{"compound": "WS2:Ta (N_Ta = 10^20 cm⁻³, T_growth = 900 °C, anion share = 0)", "method": "VASP (PBEsol with hybrid band edges)", "remark": "an upper limit", "log10 of the compensating charge concentration in cm⁻³": 12}
{"compound": "aluminum-doped 4H-SiC with a doping concentration of 10^17.8 cm⁻³, annealed at 1200 °C after growth at 1500 °C, an anion share of 1 and a hydrogen pressure of 10^−1 bar", "method": "HSE06 defect energies in mass action", "remark": "hydrogen from H2 or its compound with the anion, whichever gives it the lower chemical potential; an upper limit", "log10 of the compensating charge concentration in cm⁻³": 12}
{"compound": "BAs, doped with 10^18 cm⁻³ Be and 10^16 cm⁻³ O, grown at 900 °C with anion share 1", "method": "VASP (PBEsol)", "remark": "an upper limit", "log10 of the compensating charge concentration in cm⁻³": 12}
{"compound": "SnSe, doped with 10^18.15 cm⁻³ Na, grown at 325 °C with anion share 1 and 10^−2.5 bar of hydrogen, annealed at 275 °C", "method": "HSE (33% exact exchange) defect energies in mass action", "remark": "an upper limit", "log10 of the compensating charge concentration in cm⁻³": 12}
{"compound": "GaAs doped to 10^18.45 cm⁻³ with zinc, grown at 720 °C in 10^−1 bar of hydrogen with the anion chemical potential a fraction 0 of the way from the anion-poor to the anion-rich limit, and subsequently annealed at 550 °C", "method": "Our DFT code (r2SCAN)", "remark": "an upper limit", "log10 of the compensating charge concentration in cm⁻³": 12}
{"compound": "diamond (C), doped with 10^19.97 cm⁻³ B, grown at 1700 °C", "method": "VASP (PBEsol)", "remark": "an upper limit", "log10 of the compensating charge concentration in cm⁻³": 12}
{"compound": "10^20.02 cm⁻³ Ga-doped germanium grown at a temperature of 850 °C", "method": "Our DFT code (r2SCAN)", "remark": "an upper limit", "log10 of the compensating charge concentration in cm⁻³": 12}
{"compound": "(P, O)-codoped MoS2 (10^19.2 and 10^16.6 cm⁻³, respectively) grown at 1100 °C with anion share 0.55 under a hydrogen partial pressure of 10^−4 bar and post-annealed at 600 °C", "method": "Our DFT code (r2SCAN)", "remark": "hydrogen from H2 or its compound with the anion, whichever gives it the lower chemical potential; an upper limit", "log10 of the compensating charge concentration in cm⁻³": 12}
{"compound": "SnS doped to 10^18.32 cm⁻³ with lithium, grown at 350 °C in 10^−2 bar of hydrogen with the anion chemical potential a fraction 1 of the way from the anion-poor to the anion-rich limit, and subsequently annealed at 250 °C", "method": "HSE (33% exact exchange) defect energies in mass action", "remark": "hydrogen from H2 or its compound with the anion, whichever gives it the lower chemical potential; an upper limit", "log10 of the compensating charge concentration in cm⁻³": 12}
{"compound": "ZnTe:P (N_P = 10^17.9 cm⁻³, T_growth = 650 °C, anion share = 0.3)", "method": "Our DFT code (r2SCAN)", "remark": "an upper limit", "log10 of the compensating charge concentration in cm⁻³": 12}
{"compound": "WSe2, doped with 10^20.64 cm⁻³ Nb, grown at 1100 °C with anion share 0.7", "method": "HSE06 defect energies with mass action", "remark": "an upper limit", "log10 of the compensating charge concentration in cm⁻³": 12}
{"compound": "MoSe2, doped with 10^20 cm⁻³ Nb, grown at 1100 °C with anion share 0.7", "method": "HSE06 defect energies with mass action", "remark": "an upper limit", "log10 of the compensating charge concentration in cm⁻³": 12}
{"compound": "Cu2O:N (N_N = 10^18.5 cm⁻³, T_growth = 1100 °C, anion share = 1)", "method": "Our DFT code (r2SCAN)", "log10 of the compensating charge concentration in cm⁻³": 17.31}
{"compound": "MoS2:Nb (N_Nb = 10^19.78 cm⁻³, T_growth = 400 °C, anion share = 0.3)", "method": "Our DFT code (r2SCAN)", "remark": "an upper limit", "log10 of the compensating charge concentration in cm⁻³": 12}
{"compound": "silicon–germanium with 10% germanium content, grown at 425 °C and doped with boron to 10^19.45 atoms/cm³", "method": "Our DFT code (r2SCAN)", "remark": "an upper limit", "log10 of the compensating charge concentration in cm⁻³": 12}